First-principles data

According to GGA-PBE, rhombohedral GeSb₂Se₂Te₂ (R-3m, No. 166) has a lowest q = 0 optical phonon frequency ν_opt (minus sign if imaginary) of -86.52 cm^-1.
According to r²SCAN, trigonal Cu-Al compound Cu₂Al₃ (P-3m1, No. 164) has a lowest q = 0 optical phonon frequency ν_opt (minus sign if imaginary) of 129.9 cm^-1.
According to MACE-MPA-0 (machine-learned potential), rhombohedral lutetium gallium aluminum oxide (LuGaAl₂O₆) (R3, No. 146) has a lowest q = 0 optical phonon frequency ν_opt (minus sign if imaginary) of 156.5 cm^-1.
At the GGA-PBEsol level, aluminum nitride (AlN) (+1.5% biaxial strain in the (0001) plane) shows a lowest q = 0 optical phonon frequency ν_opt (minus sign if imaginary) of 240.2 cm^-1 and an orientationally averaged electronic relative permittivity ε_r,∞ of 4.622. Experimentally, unstrained AlN (P63mc) has an electronic permittivity of 4.6.
According to MACE-MPA-0 (machine-learned potential), rhombohedral lithium silver tantalum oxide (LiAgTa₂O₆) (R3, No. 146) has a lowest q = 0 optical phonon frequency ν_opt (minus sign if imaginary) of 62.82 cm^-1.
According to PET-MAD-S 1.6 (machine-learned potential), tetragonal potassium sodium lead nitride (KNaPbN₂) (P-4m2, No. 115) has a lowest q = 0 optical phonon frequency ν_opt (minus sign if imaginary) of 58.89 cm^-1.
At the SevenNet-0+D3(BJ) (machine-learned potential) level, monoclinic In₄S₃Se₃ (P2/m, No. 10) shows a lowest q = 0 optical phonon frequency ν_opt (minus sign if imaginary) of -71.86 cm^-1.
At the GGA-PBEsol level, orthorhombic cesium copper oxide (CsCuO₂) (Cmcm, No. 63) (-1.5% biaxial strain in the (001) plane) shows a lowest q = 0 optical phonon frequency ν_opt (minus sign if imaginary) of 51.32 cm^-1.
According to GGA-PBE, L12 Pd₃Au has a lowest q = 0 optical phonon frequency ν_opt (minus sign if imaginary) of 117.2 cm^-1.
According to GGA-PBEsol, orthorhombic hafnium zirconium oxide (HfZrO₄) (Cmmm, No. 65) (-3% biaxial strain in the (001) plane, other dimensions held) has a lowest q = 0 optical phonon frequency ν_opt (minus sign if imaginary) of -72.81 cm^-1, an orientationally averaged electronic relative permittivity ε_r,∞ of 4.960 and an isotropically averaged refractive index n(λ → ∞) of 2.227.
According to PET-OMat-S (machine-learned potential), hexagonal Ir-Cu compound IrCu (P-6m2, No. 187) has a lowest q = 0 optical phonon frequency ν_opt (minus sign if imaginary) of 95.05 cm^-1.
At the PET-OMat-S+D3(BJ) (machine-learned potential) level, TlMgLaMoO6 (F-43m) shows a lowest q = 0 optical phonon frequency ν_opt (minus sign if imaginary) of -172.5 cm^-1.